DFT results

When lithium-site sodium in LiNbO3-type LiTaO3 (substituted fraction x = 1/8) is calculated with r2SCAN meta-GGA, the substitution energy is 0.68 eV.
We ran SCAN on silicon-site niobium in A15 Cr3Si (substituted fraction x = 1/8) and found that its density of states within about 0.4 eV of the Fermi level is 0.707 states/eV per atom.